DFT results

anatase polymorph of TiO2 with 1 Ga and 1 Sb incorporated substitutionally at Ti sites for every 16 formula units, stress-free Pm cell, most stable ordering found, in the frame of the ideal anatase cell with a ≤ b by PBEsol on r2SCAN+rVV10 geometries (remark: this method missed its lab check) => electronic contribution to the permittivity along a 6.41, bb component of the electronic dielectric tensor 6.36, cc component of the high-frequency dielectric tensor ε_∞ 5.96
the reaction Ru(tmm)(CO)3* → Ru(tmm)(CO)2* + CO* on Al-terminated RuAl(100) precovered with 6.2 CH3 per nm², 1.61 nm² cell, tmm: trimethylenemethane by harmonic transition-state theory on rev-vdW-DF2 (remark: this method missed its lab check on clean surfaces' barriers; DFT didn't follow the whole path; may be too fast, as any rise to the separated fragments isn't counted) => log10(k_f/s⁻¹) at 200 °C -4.2, log10(k_f/s⁻¹) at 300 °C -1.7, log10(k_f/s⁻¹) at 400 °C 0.1, log10 of the reactive sticking coefficient at 300 °C, neglecting site blocking by the layer -14.5
a-In-Ga-O (cation ratio In:Ga = 1:2), O atom (bonded to 3 Ga; 3.04 Å from the defect) at an O vacancy (charge 0; the missing O was bonded to 1 In and 2 Ga; nearest metals Ga at 1.5 Å, In at 1.9 Å, Ga at 2.4 Å, In at 3.2 Å and Ga at 3.6 Å) by DFT (r2SCAN) (remark: not checked against measurements; a learned potential made the glass; with the core hole its sign may differ) => initial-state O 1s core-level binding energy shift relative to the O average in the defect-free film -0.28 eV, O 1s BE shift (initial state only, same atom, defective minus pristine) -0.13 eV
fluorinated α-Al2O3 (0001) surface with an F coverage of 10.2 nm⁻², ligand transfer F* + Al(CH3)3 → CH3* + AlF(CH3)2, which hands CH3 to a top Al atom (originally bonded to 2 O and 2 F; already with 1 CH3 in place of as many F), surface area of 1.37 nm² per cell by rev-vdW-DF2//r2SCAN+rVV10 (remark: not checked against measurements; the ligand ends on another atom; the starting surface has a lower form) => reaction energy at infinite separation of both reactants and products -0.44 eV
hexagonal La2O3 (P-3m1), vanadium-on-La substitution, spin state with total moment 1 μB for defect charge +1 and 2 μB for defect charge 0 by HISS (remark: such values missed their lab check) => vertical emission energy for radiative capture of an electron by the defect in charge state +1 1.17 eV, vertical optical transition energy for electron ionization at q = 0 4.27 eV
H diffusion along the (20-21)[1-210] symmetric tilt grain boundary in hcp Ru by DFT (r2SCAN) (remark: this method missed its lab check) => sum of migration energy along [1-210] and any defect formation energy 0.10 eV, sum of migration energy along [10-1-4] and any defect formation energy 0.87 eV, change in diffusion activation energy from bulk to boundary (direction of lowest activation energy) -0.42 eV, activation energy of the triple product sδD_gb minus that of bulk diffusion (easiest direction) -0.67 eV
OH-terminated amorphous SiO2 (4.1 OH nm⁻²), surface O atom (bonded to Si, and to Si of the adsorbate; 0.3 Å below the adsorbate-free surface's top heavy atom; one of 2 alike) beside the adsorbed product of the step O-H* + O-SiF3* → (O)2SiF2* + HF (earlier: SiF4 binds at O-H and loses F as HF), θ = 0.69 nm⁻² by PBEsol ΔSCF on r2SCAN+rVV10 geometries (remark: its lab check passed, but had no case like this; one small patch, and a learned potential made the glass; the surface is metastable, as it has a lower form; the product may have lower forms) => E_B(O 1s) (adsorbate-free surface E_vac = 0, calibrated to one experimental line) 538.85 eV, oxygen 1s core-electron binding energy shift (ΔCEBE) from the same level in the substrate 0.69 eV
cassiterite (SnO2), Os_Sn center, charge +1, spin 3/2, about D2h symmetry, nucleus: Sn with 6 O at 2.05 to 2.13 Å, 3.74 Å from the atom with the most spin, mean of 4 alike by hybrid DFT (HSE06) (remark: the isotropic part lacks core polarization) => smallest-magnitude principal value of the ¹¹⁹Sn hyperfine tensor -19.1 MHz, ¹¹⁹Sn hyperfine A-tensor eigenvalue with the second-largest absolute value -19.1 MHz, largest-magnitude ¹¹⁹Sn A-tensor principal component -23.7 MHz